Calculated properties

formula	space group	system	method	remark	surface energy γ [J/m²]
NaLiZnSe2	C2/m	(010) surface, 8.1 Å film	r²SCAN	-	0.50
(100)-oriented Ag₂H₂F₅ surface	Immm	d_slab = 7.1 Å	OFR2	doubtful: it includes the strain energy of another functional's geometry	0.35
Ba₂MgF₆ (barium magnesium fluoride)	P3̄m1	(101̄0) face, d_slab = 14.9 Å	HSE12+SOC	doubtful: it includes the strain energy of another functional's geometry	0.61
ZrSb (zirconium antimonide)	Cmcm	(010) face, d_slab = 10.4 Å	r²SCAN	-	0.92
Y₂InSn₂ intermetallic	P4/mbm	(100) face, d_slab = 15.4 Å	HSE	doubtful: it includes the strain energy of another functional's geometry	0.79
CaZn₂Bi₂ intermetallic	P3̄m1	(101̄1) face, d_slab = 7.0 Å	r²SCAN	-	0.26
Mg₃Y₃Zn₂Al intermetallic	P6̄2m	(101̄0) face, d_slab = 19.7 Å	r²SCAN+SOC	doubtful: it includes the strain energy of another functional's geometry	1.32
Pd₆Al₅ intermetallic	Immm	(001) face, d_slab = 12.9 Å	MEAM (force field)	-	1.00